DFT results

Calculations on a neutral Nb vacancy (V_{Nb}) in orthorhombic NbNiSi (space group #74) (36-atom cell, from the pure elements) with DFT-r2SCAN yield a formation energy of 3.04 eV. With r²SCAN+D3(BJ)-ATM, we obtain for a neutral I-on-Cu antisite (I_{Cu}) in a sheet of CuI (36-atom cell, I-rich) (remark: doubtful: a label or description may not fit the structure that was computed) a formation energy of -0.32 eV. With r²SCAN+D3(BJ)-ATM, we obtain for a neutral S vacancy (V_{S}) (site 6 of 7) in monoclinic NbW3S7Se (space group #8) (24-atom cell, from the pure elements) a formation energy of 3.13 eV. Calculations on a neutral P vacancy (next to 3 Cu) in Ca2AuCuP2 (space group P-6m2) (24-atom cell, from the pure elements) with DFT (LDA) (remark: doubtful: it includes the strain energy of another functional's geometry) yield a formation energy of 4.00 eV. Calculations on a neutral Hf interstitial in HfPt3S2Se6 (space group Cm) (24-atom cell, from the pure elements) with rev-vdW-DF2 (remark: doubtful: it includes the strain energy of another functional's geometry) yield a formation energy of -1.69 eV. With DFT-PBEsol, we obtain for a neutral Mo vacancy (site 1 of 2) in NbW3Mo2C3 (space group P3m1) (36-atom cell, from the pure elements) a formation energy of 4.07 eV. Calculations on the neutral Ba self-interstitial (Ba_{i}) in hexagonal Ba2Ga3Si (space group #187) (24-atom cell, from the pure elements) with MS2 (remark: doubtful: it includes the strain energy of another functional's geometry) yield a formation energy of 2.48 eV. With PET-OMat-S (machine-learned potential), we obtain for a neutral As vacancy (site 1 of 6) in GaAl2As3 (space group Pm) (24-atom cell, from the pure elements) a formation energy of 3.25 eV. With PET-OMAD-S (machine-learned potential), we obtain for a neutral Y-on-Zr antisite (Y_{Zr}) in rhombohedral Y3Zr3TaN8 (space group #166) (30-atom cell, from the pure elements) a formation energy of 0.55 eV. With DFT-PBEsol, we obtain for a neutral In-on-As antisite in In3AlN3As (space group Pm) (32-atom cell, from the pure elements) a formation energy of -0.68 eV. With SevenNet-l3i5 (machine-learned potential), we obtain for a neutral Cu interstitial in Ba4Au2AsP (space group P2/m) (32-atom cell, from the pure elements) a formation energy of 0.08 eV. Calculations on a neutral Ir vacancy (V_{Ir}) in rhombohedral Mo3IrPtAl3 (space group #146) (32-atom cell, from the pure elements) with DFT-r2SCAN yield a formation energy of 3.11 eV.